Compound & Space group & Theory & Result \\
\hline
Sr$_{4}$PtZn$_{3}$ & Pmm2 & r²SCAN & interband ε2 (3 eV) 4.3; interband ε2 (5 eV) 3.2 \\
NbGe$_{2}$ & P6$_{4}$22 & r²SCAN & interband ε2 (0.5 eV) 34; interband ε2 (0.75 eV) 22; interband ε2 (1 eV) 28; interband ε2 (1.25 eV) 22; interband ε2 (1.5 eV) 19; interband ε2 (2 eV) 36 \\
Sc6CuAu5 & Cmmm & r²SCAN & interband ε2 (0.5 eV) 84; interband ε2 (0.75 eV) 32; interband ε2 (1 eV) 13; interband ε2 (1.25 eV) 7.5; interband ε2 (1.5 eV) 6.8; interband ε2 (2 eV) 5.6 \\
SrMg2Rh2B & P4/mmm & r²SCAN & interband ε2 (3 eV) 12; interband ε2 (5 eV) 3.5 \\
Sr2Ag2BiSb & P-6m2 & r2SCAN+rVV10 & interband ε2 (0.5 eV) 3.1; interband ε2 (0.75 eV) 3.8; interband ε2 (1 eV) 4.0; interband ε2 (1.25 eV) 4.1; interband ε2 (1.5 eV) 5.3; interband ε2 (2 eV) 9.7 \\
Ba2Mg4Ge3Si & P-4m2 & r²SCAN & interband ε2 (0.5 eV) 23; interband ε2 (0.75 eV) 11; interband ε2 (1 eV) 6.8; interband ε2 (1.25 eV) 5.1; interband ε2 (1.5 eV) 5.2; interband ε2 (2 eV) 9.7 \\
Y$_{2}$Rh$_{3}$IrGa$_{4}$ & P$\bar{4}$m2 & r²SCAN & interband ε2 (0.5 eV) 63; interband ε2 (0.75 eV) 43; interband ε2 (1 eV) 39; interband ε2 (1.25 eV) 29; interband ε2 (1.5 eV) 27; interband ε2 (2 eV) 16 \\
VCoPt2 & P4/mmm & r²SCAN & interband ε2 (0.5 eV) 46; interband ε2 (0.75 eV) 32; interband ε2 (1 eV) 26; interband ε2 (1.25 eV) 27; interband ε2 (1.5 eV) 39; interband ε2 (2 eV) 47 \\
Li$_{2}$La$_{2}$Si$_{3}$ & Cmcm & r²SCAN & interband ε2 (3 eV) 16; interband ε2 (5 eV) 8.2 \\
Pd$_{6}$Au$_{2}$BP & R$\bar{3}$ & r²SCAN & interband ε2 (3 eV) 13; interband ε2 (5 eV) 7.1 \\
YMgPd$_{2}$Ga$_{2}$ & P$\bar{3}$m1 & r²SCAN & interband ε2 (0.5 eV) 40; interband ε2 (0.75 eV) 40; interband ε2 (1 eV) 33; interband ε2 (1.25 eV) 22; interband ε2 (1.5 eV) 15; interband ε2 (2 eV) 8.4 \\
YScAg4 & Cmmm & r²SCAN & interband ε2 (3 eV) 8.8; interband ε2 (5 eV) 6.2 \\